We ran HSE on CuPtBa2 (11-20) (space group No. 160) (film thickness 4.4 Å) (remark: doubtful: it includes the strain energy of another functional's geometry) and found that its surface energy is 0.5 J/m2.
We ran GGA-PBEsol on BiAuBaSe3 (0 1 0) (space group No. 11) (film thickness 4.2 Å) (remark: doubtful: the cells may differ in a second way, such as a distortion that only some of them made, so their differences needn't come from the stated change) and found that its surface energy is 0.4 J/m2.
When ZnInScSe3 (0 1 0) (space group No. 11) (film thickness 3.9 Å) is calculated with GGA-PBEsol, the surface energy is 0.4 J/m2.
When Al4Pt4Ba (0 0 1) (space group No. 87) (film thickness 9.2 Å) is calculated with r²SCAN, the surface energy is 1.2 J/m2.
When CrCoAs2 (1 0 0) (space group No. 31) (film thickness 6.9 Å) is calculated with r²SCAN+rVV10 (remark: doubtful: it includes the strain energy of another functional's geometry), the surface energy is 1.6 J/m2.
When NpOSe (1 0 0) (space group No. 129) (film thickness 9.5 Å) is calculated with GGA-PBEsol, the surface energy is 1.1 J/m2.
We ran vdW-DF-cx on SnIn2Rh2 (1 0 0) (space group No. 127) (film thickness 7.1 Å) (remark: doubtful: it includes the strain energy of another functional's geometry) and found that its surface energy is 1.5 J/m2.
We ran GGA-PBEsol on PbLi2F6 (11-20) (space group No. 162) (film thickness 10.1 Å) and found that its surface energy is 0.8 J/m2.
We ran HSE03 on the (11-20) surface of PtPd2Ge4 (space group R-3m) (9.8 Å film) (remark: doubtful: it includes the strain energy of another functional's geometry) and found that its surface energy is 0.9 J/m2.
We ran GGA-PBEsol on IrWHf2O8 (0 1 0) (space group No. 35) (film thickness 10.2 Å) and found that its surface energy is 0.8 J/m2.
We ran PET-OMat-S+D3(BJ) (machine-learned potential) on the (11-20) surface of In3Al2P3Sb2 (space group R3m) (4.2 Å film) and found that its surface energy is 0.6 J/m2.
When Cu8Ge (1 0 0) (space group No. 139) (film thickness 15.3 Å) is calculated with r²SCAN+SOC (remark: doubtful: it includes the strain energy of another functional's geometry), the surface energy is 1.6 J/m2.
We ran GGA-PBEsol on Ga2BaGe2 (10-11) (space group No. 164) (film thickness 6.7 Å) and found that its surface energy is 0.4 J/m2.
We ran r²SCAN+SOC on Y4CTe2 (0 0 1) (space group No. 12) (film thickness 14.6 Å) (remark: doubtful: it includes the strain energy of another functional's geometry) and found that its surface energy is 0.5 J/m2.
When the (110) surface of W5Mo (space group P4/mmm) (4.5 Å film) is calculated with r²SCAN+SOC, the surface energy is 3.3 J/m2.
When MnLiF4 (1 1 0) (space group No. 14) (film thickness 8.5 Å) is calculated with HSE, the surface energy is 0.6 J/m2.